Calculated properties

* dimolybdenum carbide (Mo2C) (space group Pbcn), rhodium diffusion via vacancies, Mo-site substitution plus Mo vacancy, a < c < b cell convention: DFT-r2SCAN Bader charge of Rh in the lowest-energy configuration -0.08 e, magnetic moment of the rhodium atom in the minimum-energy configuration 0 μB, ΔV_rel (ground state) -5.5 Å³, d_min(Rh-C) in the lowest-energy configuration 2.06 Å
* rhodium interstitial in amorphous Zn2SiO4, charge state q = +1, lowest-energy site per supercell, averaged over supercells: DFT-r2SCAN (remark: a learned potential made the glass) Bader partial charge of rhodium 0.58 e, total magnetisation 0.0 μB